First-principles data

1. a-SiO2 (4.1 OH/nm²), reaction [CH2O3S]H* + RuO4 → [CH2O3S]ORuO2(OH)* at a full inhibitor layer of methanesulfonic acid (bound by MeSO3H + OH* → CH3SO3* + H2O; 3.4 per nm²), less one molecule per cell,, 1.45 nm² cell, gas at 10 Pa: transition-state theory on optB88-vdW//r²SCAN+rVV10 (remark: not checked against measurements; an unconfirmed saddle; one patch of a glass that a learned potential made; the slab has a lower form; with estimated vibrations) log10 of net reaction events per site per second at 150 °C, disregarding competing reactions -9.9, log10 of net reaction events per site per second at 250 °C, disregarding competing reactions -8.0, log10 of net reaction events per site per second at 350 °C, disregarding competing reactions -7.4